Within CAM-B3LYP, MgO (Fm-3m) is found to have a calculated smallest direct gap of 9.975 eV. In experiments on it, the band gap is 7.8 eV (magnesia).
SnGe5Si2 (Cmm2) (+4.5% biaxial strain in the (001) plane, other dimensions held) was studied in HISS+SOC (remark: doubtful), where its calculated smallest direct gap equals 0.305 eV.